First-principles data

- monoclinic HfO2 (P21/c), Ti on Hf's site next to a vacancy of O, charge -2, spin 1, on the O site with 4 Hf at a mean 2.20 Å, about C1 symmetry, nucleus: Hf with 6 O at 2.05 to 2.26 Å, 3.25 Å from the atom with the most spin: HSE06 (remark: hardly checked against measurements for such a metal; the isotropic part lacks core polarization) hafnium-177 hyperfine interaction tensor eigenvalue closest to zero -6.44 MHz, ¹⁷⁷Hf HFC principal value Aii (second largest in magnitude) -8.93 MHz, ¹⁷⁷Hf A-tensor eigenvalue of largest magnitude -9.10 MHz